First-principles data

According to DFT (PBEsol), Mn$_2$FePt$_2$CoAl$_2$ in P$\bar{4}$m2 has an elastic constant C13 of 186.0 GPa, an elastic constant C33 of 255.7 GPa, an elastic constant C44 of 129.2 GPa, a largest spin moment on one atom of 3.173 μB, a Poisson's ratio (Hill average) of 0.336 and a longitudinal speed of sound in a polycrystal of 5.348 km/s. At the DFT (PBEsol) level, CaCrCl$_6$ in R$\bar{3}$ shows an elastic constant C13 of 18.70 GPa, an elastic constant C33 of 45.59 GPa, an elastic constant C44 of 18.75 GPa, a largest spin moment on one atom of 2.073 μB, a Poisson's ratio (Hill average) of 0.286 and a longitudinal speed of sound in a polycrystal of 3.909 km/s. At the r2SCAN meta-GGA level, CdGaAsSe in R3m shows an elastic constant C13 of 36.42 GPa, an elastic constant C33 of 125.9 GPa, an elastic constant C44 of 24.03 GPa, a Poisson's ratio (Hill average) of 0.296, a longitudinal speed of sound in a polycrystal of 4.244 km/s and a transverse speed of sound in a polycrystal of 2.284 km/s. At the DFT-LDA level, RuPb2 in P4/mmm shows an elastic constant C13 of 37.94 GPa, an elastic constant C33 of 124.9 GPa, an elastic constant C44 of 5.19 GPa and a Poisson's ratio (Hill average) of 0.392.